* tetragonal ZrHf₂GeO₈ (I4̄2m, no. 121), V_O (q = 0) center (3-fold site), 24-atom cell, chemical potentials of the pure elements: SevenNet-l3i5+D3(BJ) (machine-learned potential) ΔE_f 6.43 eV
* orthorhombic PtSiSb (Pbca, no. 61), Sb_Pt (q = 0) center, 24-atom cell, chemical potentials of the pure elements: DFT (PBEsol) ΔE_f 4.23 eV
* MgScRh4 (F-43m), neutral Sc vacancy, 24-atom cell, from the pure elements: DFT (PBEsol) ΔE_f 4.84 eV
* tetragonal In₂Pd₅Sc (I4/mmm, no. 139), V_Sc (q = 0) center, 32-atom cell, chemical potentials of the pure elements: rMS-RPBEl (remark: doubtful: it includes the strain energy of another functional's geometry) ΔE_f 4.77 eV
* tetragonal SnCs₂Cl₄Br₂ (I4/mmm, no. 139), Clᵢ (q = 0) center, 36-atom cell, chemical potentials of the pure elements: PET-OMat-S (machine-learned potential) ΔE_f 0.85 eV
* tetragonal Cu₂La₄O (I4/mmm, no. 139), V_La (q = 0) center (next to 1 Cu and 1 O), 35-atom cell, chemical potentials of the pure elements: SevenNet-0 (machine-learned potential) (remark: doubtful: it relaxed to a cell whose proportions differ from the given one's by over 8%) ΔE_f 0.27 eV
* hexagonal Al₃CoMg₂ (P6₃/mmc, no. 194), V_Al (q = 0) center, 36-atom cell, chemical potentials of the pure elements: DFT (PBEsol) ΔE_f 1.17 eV
* tetragonal SnGa₆AgCa₂ (P4̄m2, no. 115), Sn_Ca (q = 0) center, 30-atom cell, chemical potentials of the pure elements: optB88-vdW (remark: doubtful: it includes the strain energy of another functional's geometry) ΔE_f 2.52 eV
* orthorhombic ordered V₂Hf₀.₅Ti₀.₅O₅ (Amm2, no. 38), Vac_O (q = 0) center (next to 1 Hf and 2 V), 48-atom cell, chemical potentials of the pure elements: WC (remark: doubtful: it includes the strain energy of another functional's geometry) ΔE_f 6.09 eV
* rhombohedral Ge₂Si₅C₅Sn₂ (R3m, no. 160), Cuᵢ (q = 0) center, 42-atom cell, chemical potentials of the pure elements: hybrid DFT (HSE06) (remark: doubtful: it includes the strain energy of another functional's geometry) ΔE_f 1.71 eV
* Zr7TiN8 (P4/mmm), neutral Zr vacancy (site 2 of 3), 32-atom cell, from the pure elements: r2SCAN+SOC (remark: doubtful) ΔE_f 3.14 eV
* tetragonal Au₅Ba₂Ge₃ (P4̄m2, no. 115), Au_Ge (q = 0) center (4-fold site), 30-atom cell, chemical potentials of the pure elements: DFT (r2SCAN) ΔE_f -0.37 eV